Calculations on a nanosheet of CdGeI<sub>4</sub> (space group Pm) (3L) with LAK yield an E<sub>vac</sub> − E<sub>CBM</sub> of 3.64 eV.
Calculations on the (100) surface of Ga<sub>3</sub>NAs<sub>2</sub> (space group I-4m2) (t<sub>film</sub> = 3.8 Å) with PBE yield an E<sub>vac</sub> − E<sub>CBM</sub> of 4.44 eV.